Simulation summary

At the PBEsol level, a sheet of VHfS2Se2 (+0.5% biaxial strain in its plane) shows a DOS within ~0.2 eV of E_F of 0.524 states/eV per atom, a spin polarization ratio near the Fermi energy of 84.56 % and a maximum site-projected spin moment of 1.105 μ_B.
At the r2SCAN level, LaZr3Si4 (Pm) (-1.5% biaxial strain in the (001) plane) shows a DOS within ~0.2 eV of E_F of 0.417 states/eV per atom, a strain energy of 5.507 meV/atom and a half-trace of the in-plane stress tensor (compression negative) of -3.032 GPa.
At the PBE level, CdV2O6 (Fm-3m) (at 5 GPa) shows a lattice constant a of 7.428 Å, a volumetric mass density of 5.028 g/cm3, a mean nearest-neighbour distance of 1.943 Å, a shortest V nearest-neighbour distance of 1.857 Å, a first-shell V bond distance (max.) of 1.857 Å and a relative volume change of -2.448 %. In experiments on CdV2O6 (C2/m) at ambient pressure, the density is 4280 kg/m³.
At the PBEsol level, Sr2HfNbO6 (P4/mmm) shows a DOS within ~0.2 eV of E_F of 0.227 states/eV per atom.